Computed values

Task: estimate the WC result for CaLaPt2Ni6B2 in P6/mmm (+2% biaxial strain in the (0001) plane).
Answer: mean atomic volume 13.7 Å³ per atom

Task: estimate the DFT-r2SCAN result for AlCuRbF$_{6}$ in P312, no. 149.
Answer: mean atomic volume 15.4 Å³ per atom

Q: What does DFT-HSE06 give for CrNiF6 in R-3 (-3% biaxial strain in the (0001) plane)?
A: The theoretical VBM–CBM gap is 2.69 eV.

Task: estimate the DFT-PBEsol result for TiPt in Pnma, no. 62.
Answer: density of states N(E) averaged over approximately E$_{F}$ ± 0.4 eV 0.876 states/eV per atom and energy per atom referenced to the P213 structure -142.9 meV per atom

Q: What does DFT (LDA) give for Ba$_{5}$As$_{2}$OSe in P4/mmm, no. 123?
A: The theoretical VBM–CBM gap is 0.80 eV.

Task: estimate the DFT-PBEsol result for AlFeGe in P4/nmm, no. 129.
Answer: formation energy from the elements -0.30 eV per atom

Q: What does DFT-PBEsol give for CdWN2 in P63/mmc (on the lattice of ZnWN2)?
A: The bulk modulus K is 460 GPa.

Q: What does DFT-r2SCAN give for Sn$_{3}$Ag$_{3}$Cu$_{4}$ in P3m1, no. 156?
A: The cell parameter a is 4.191 Å, the lattice parameter c is 12.31 Å, the mass per unit volume is 8.282 g/cc, the average nearest-neighbor distance is 2.561 Å, the shortest Cu nearest-neighbour distance is 2.395 Å and the longest center-to-vertex distance in the Cu coordination polyhedron is 2.769 Å.

Q: What does HSE06+D3(BJ) give for Hf4ZrSSe9 in P3m1?
A: The theoretical E$_{g}$ (direct) is 1.515 eV and the m$_{h}$* (harmonic average over directions) is 0.403 m_0.

Task: estimate the MACE-MPA-0 (machine-learned potential) result for Pt$_{2}$RhMo$_{3}$ in P3m1, no. 156.
Answer: formation energy from the elements 0.01 eV per atom

Task: estimate the DD-r²SCANH result for ordered Mg$_{0.5}$Cd$_{0.5}$S$_{0.5}$Se$_{0.5}$ in R3m, no. 160 (+1.5% uniaxial strain along [0001], other dimensions held).
Answer: theoretical VBM–CBM gap 2.81 eV

Q: What does DFT-PBEsol give for Cd$_{2}$MgSbBi in Cmc2$_{1}$, no. 36?
A: The mean atomic volume is 24.9 Å³ per atom.

Task: estimate the BEEF-vdW result for Ir$_{2}$Fe in P2$_{1}$/m, no. 11.
Answer: density of states N(E) averaged over approximately E$_{F}$ ± 0.4 eV 1.045 states/eV per atom and maximum spin magnetic moment on a single atom 2.394 μB

Task: estimate the SevenNet-0 (machine-learned potential) result for SiGe in Pnnm.
Answer: mean atomic volume 21.8 Å³ per atom

Q: What does DFT-PBEsol give for Ru2Ag2Co in R3m (spins 120° spiral)?
A: The magnetic moment per atom is 0.00 μ_B/atom.

Q: What does DFT-PBEsol give for Cu$_{3}$Mo in Pmmm, no. 47?
A: The mean atomic volume is 12.5 Å³ per atom.

Q: What does PBEsol+SOC give for TaTi$_{5}$ in P$\bar{6}$2m, no. 189 (+2.4% uniaxial strain along [0001])?
A: The density of states N(E) averaged over approximately E$_{F}$ ± 0.2 eV is 1.501 states/eV per atom, the E(ε) − E(0) is 4.477 meV per atom and the stress along the uniaxial loading direction (positive for tension) is 3.554 GPa.

Task: estimate the rVV10 result for C17Fe5PdO16 in P-1.
Answer: wavenumber of the lowest-lying optical phonon at the Brillouin zone centre (negative if imaginary) 20.05 cm⁻¹

Task: estimate the DFT-PBEsol result for Ag$_{3}$AuZn in Cm, no. 8 (Cm order with 100% unlike pairs).
Answer: density of states N(E) averaged over approximately E$_{F}$ ± 0.4 eV 0.267 states/eV per atom

Task: estimate the DFT-r2SCAN result for GaAgSO in P1, no. 1 (P1 order with 55% unlike pairs) (remark: doubtful: a label or description may not fit the structure that was computed).
Answer: strong-absorption onset (α = 10 μm⁻¹) 2.981 eV, R at 589 nm 18.78 %, refractive index at 589 nm 2.515, extinction coefficient k at 589 nm 0.174, refractive index at 193 nm 2.335 and extinction coefficient k at 193 nm 1.271

Task: estimate the PET-OMat-S (machine-learned potential) result for ordered Mg$_{0.1}$Hg$_{0.1}$Zn$_{0.8}$Se$_{0.6}$Te$_{0.4}$ in C2, no. 5.
Answer: mean atomic volume 27.0 Å³ per atom

Q: What does HSE06+D3(BJ) give for C$_{9}$H$_{14}$Br$_{6}$N$_{2}$O$_{4}$ in P2$_{1}$, no. 4 (on the lattice of C9H14Cl6N2O4)?
A: The theoretical E$_{g}$ (direct) is 4.298 eV.

Task: estimate the PET-OMat-S (machine-learned potential) result for TiCoRuNb in F$\bar{4}$3m, no. 216 (remark: not the ground state).
Answer: wavenumber of the lowest-lying optical phonon at the Brillouin zone centre (negative if imaginary) 159.5 cm⁻¹

Task: estimate the SCAN+rVV10 result for chalcopyrite cadmium silicon arsenide.
Answer: mean atomic volume 23.6 Å³ per atom